First-principles data

Crystal & Symmetry & Functional & Result \\
\hline
NbCuZnAl & Pmmm, #47 & r²SCAN & Nb 4d PDOS at E$_F$ (states/eV/Nb atom) 1.14; Cu 3d PDOS at E$_F$ (states/eV/Cu atom) 0.15; Zn 3d PDOS at E$_F$ (states/eV/Zn atom) 0.017; Al 3p PDOS at E$_F$ (states/eV/Al atom) 0.12 \\
AgZn$_5$Ga$_2$ & I4/mmm, #139 & r²SCAN & Ag 4d PDOS at E$_F$ (states/eV/Ag atom) 0.048; Zn 3d PDOS at E$_F$ (states/eV/Zn atom) 0.008; Ga 4s PDOS at E$_F$ (states/eV/Ga atom) 0.099; Ga 4p PDOS at E$_F$ (states/eV/Ga atom) 0.35 \\
Ca$_2$Ir$_5$B$_4$ & Fmmm, #69 & r²SCAN & Ca 3d PDOS at E$_F$ (states/eV/Ca atom) 0.15; Ir 5d PDOS at E$_F$ (states/eV/Ir atom) 0.40; B 2p PDOS at E$_F$ (states/eV/B atom) 0.29 \\
TaNbMn2 & P4/mmm & r²SCAN & Ta 5d PDOS at E$_F$ (states/eV/Ta atom) 0.14; Nb 4d PDOS at E$_F$ (states/eV/Nb atom) 0.18; Mn 3d PDOS at E$_F$ (states/eV/Mn atom) 0.25 \\
Sr$_2$Pd$_3$Al$_5$ & Ibam, #72 & r²SCAN & Sr 4d PDOS at E$_F$ (states/eV/Sr atom) 0.47; Pd 4d PDOS at E$_F$ (states/eV/Pd atom) 0.20; Al 3p PDOS at E$_F$ (states/eV/Al atom) 0.43 \\
La$_4$IrTe$_2$Se & P2/m, #10 & r2SCAN+rVV10 & La 5d PDOS at E$_F$ (states/eV/La atom) 1.03; La 4f PDOS at E$_F$ (states/eV/La atom) 0.099; Ir 5d PDOS at E$_F$ (states/eV/Ir atom) 0.19; Te 5s PDOS at E$_F$ (states/eV/Te atom) 0.010; Te 5p PDOS at E$_F$ (states/eV/Te atom) 0.10; Se 4p PDOS at E$_F$ (states/eV/Se atom) 0.062 \\
V2AlB6 & P6/mmm & r²SCAN & V 3d PDOS at E$_F$ (states/eV/V atom) 0.83; Al 3p PDOS at E$_F$ (states/eV/Al atom) 0.008; B 2p PDOS at E$_F$ (states/eV/B atom) 0.064 \\
Nb$_6$MnAl$_2$ & P$\bar{6}$2m, #189 & r²SCAN & Nb 4d PDOS at E$_F$ (states/eV/Nb atom) 0.78; Mn 3d PDOS at E$_F$ (states/eV/Mn atom) 0.85; Al 3p PDOS at E$_F$ (states/eV/Al atom) 0.24 \\